First-principles data

NiAs-type PtSn (P63/mmc) by MACE-MPA-0 (machine-learned potential) => G_H 38.09 GPa, Hill-averaged Young's modulus 103.6 GPa, elastic stiffness constant C11 156.6 GPa, elastic stiffness constant C12 110.5 GPa, elastic stiffness constant C13 81.61 GPa, elastic stiffness constant C33 255.5 GPa